First-principles data

* Al3Sc (Pm-3m), interstitial Cl, most stable site, Cl next to 4 Al and 2 Sc, host Al displaced off the lattice sites: r2SCAN meta-GGA shortest Cl-Al distance 2.21 Å, shortest Cl-Sc distance 2.62 Å, distance of Cl from the nearest ideal Al site (a vacated one) 1.25 Å
* Cl substituting for Al at the (101)[010] symmetric tilt grain boundary in θ-CuAl2, 1.08 solute atoms per nm²: r2SCAN meta-GGA (remark: a lower structure of the clean boundary exists) shortest Cl-Al distance 2.39 Å, shortest Cl-Cu distance 2.94 Å, expansion normal to the boundary, relative to the clean one 0.09 Å